First-principles data

1. BeKN in I4/mmm, no. 139: r2SCAN bulk elastic modulus 33 GPa
2. CdMgSe4 in R-3, no. 148: r2SCAN+rVV10 bulk elastic modulus 59 GPa